{"formula": "trigonal Mg2Cd2Se3Te", "sg": "P3m1, #156", "xc": "DFT-PBE", "atomic volume [Å³/atom]": 30.1}
{"formula": "rhombohedral In3GaAlSb5", "sg": "R3m, #160", "case": "neutral gallium-on-antimony antisite (site 4 of 5), 40-atom cell, μ_i = μ_i(pure element)", "xc": "PET-OMat-S (machine-learned potential)", "defect formation enthalpy ΔH_f [eV]": 1.13}
{"formula": "WTi3C4", "sg": "R-3m", "case": "B substituting for C (next to 6 Ti), 25% B", "xc": "DFT-PBE", "electronic DOS in a window of about ±0.4 eV centered on the Fermi energy [states/eV per atom]": 0.374}
{"formula": "trigonal La2O2Se", "sg": "P-3m1, #164", "case": "sulfur-for-selenium substitution, site fraction 1/6", "xc": "DFT-PBE", "substitution energy E_sub [eV]": -0.25}